Computed values

- Ca4Nb2O9 (P-3m1): DFT (PBE) electron effective mass 0.88 electron masses
- corundum-type In2O3 (R-3c), +0.5% biaxial strain in the (10-10) plane: DFT (PBE) electron effective mass 0.14 electron masses; vs observed: unstrained In2O3 (Ia-3): electron mass = 0.3 m_e (crystalline)
- LuYSi2O7 (C2/m): mBJ electron effective mass 2.15 electron masses
- Na3CuO3 (P42/mnm), +1.5% biaxial strain in the (110) plane: DFT-LDA (remark: doubtful) electron effective mass 2.15 electron masses
- ZrAl2SrO6 (I-42m), at 10 GPa: DFT-LDA electron effective mass 1.20 electron masses
- K2BaS2 (P-3m1), -0.5% uniaxial strain along [11-20]: DFT (PBEsol) electron effective mass 0.32 electron masses
- InSe, 2D sheet: DFT (PBE) (remark: doubtful) electron effective mass 0.36 electron masses
- Sn2Ge3SiN8 (C2), +3.6% biaxial strain in the (001) plane, other dimensions held: PBE+D3 electron effective mass 0.12 electron masses
- Sn5MgO6 (P4mm), +1.6% biaxial strain in the (001) plane: MS2 electron effective mass 0.35 electron masses
- Bi2Mg2Ca (P-3m1): LDA (VWN) electron effective mass 0.04 electron masses
- Al2Se3 (R-3c): DFT (PBEsol) electron effective mass 0.10 electron masses
- ordered Hf0.5Zr0.5S2, 2D sheet: DFT (PBEsol) (remark: doubtful) electron effective mass 0.45 electron masses
- AlGaInN3 (P3m1), -1.5% biaxial strain in the (0001) plane: DFT (PBE) electron effective mass 0.13 electron masses
- ScGe2SbS5 (P3m1): GLLB-SC electron effective mass 0.75 electron masses
- Ga6AlInP8 (Pm), +1.6% uniaxial strain along [010]: PBE+D3(BJ) electron effective mass 0.11 electron masses
- Al2ScLaO6 (I-42m): DFT (r2SCAN) electron effective mass 1.28 electron masses
- NbBiO4 (Cmmm): mBJ electron effective mass 0.71 electron masses
- ordered Ga0.5Al0.5As (Cm), +2% biaxial strain in the (001) plane: DFT (PBEsol) electron effective mass 0.07 electron masses
- TaNbN2 (Imm2): DFT (PBEsol) electron effective mass 0.45 electron masses
- AlYInN3 (P21): DFT (r2SCAN) electron effective mass 0.39 electron masses
- Ti3SnSe8 (P-4): GFN1-xTB (tight binding) (remark: doubtful: it relaxed to a cell whose proportions differ from the given one's by over 8%) electron effective mass 1.60 electron masses
- TaBiBa2O6 (Fm-3m), on the lattice of Pb2BiTaO6: DFT (r2SCAN) electron effective mass 0.87 electron masses
- ordered Sc0.6In0.4N (I4/mmm): DFT-LDA (remark: doubtful: the gap is so narrow that the bands may be inverted) electron effective mass 0.25 electron masses
- CdGe2I6 (P-3m1), +1% biaxial strain in the (0001) plane: GLLB-SC electron effective mass 0.69 electron masses